DFT results

compound & symmetry & functional & volume per atom [A^3/atom] \\
\hline
C$_{12}$H$_{24}$N$_2$S$_2$ & P$\bar{1}$, no. 2 & r2SCAN+D3(BJ) & 8.7 \\